Computed values

| formula | symmetry | case | functional | remark | isotropic ¹⁷O hyperfine coupling a [MHz] | axial ¹⁷O hyperfine coupling b (A∥ = a + 2b) [MHz] |
|---|---|---|---|---|---|---|
| monoclinic HfO2 | P21/c | Y on Hf's site next to interstitial Cu, charge +1, spin 1/2, about C1 symmetry, nucleus: O with 1 Cu at 1.90 Å, 2 Hf at 2.13 to 2.14 Å and 1 Y at 2.30 Å, 1.9 Å from the atom with the most spin | r²SCAN on HSE06 geometries | in a test radical the isotropic part was over 25% off the all-electron value | -34.5 | -18.4 |